Computed values

With r2SCAN+rVV10, we obtain for the reaction Sn-O + HF → Sn-F + H-O of one molecule with one Sn-O bond in amorphous ZnSnO3 (at one 2.05 Å bond picked for a low transition state, with the attacked Sn bonded to 6 O, and the leaving O to 3 Sn at angles of 109° and 144° to the bond, in the product) (remark: a learned potential made the glass; other bonds change too; the attacked bond doesn't fully break) an interatomic distance from the attacked Sn center to the leaving-group O of 2.19 Å, a distance between the attacked Sn and the F of the molecule of 2.52 Å, a F–H distance (F from the molecule, H the transferred atom) of 1.84 Å and a separation between the departing oxygen and the hydrogen being transferred of 1.00 Å.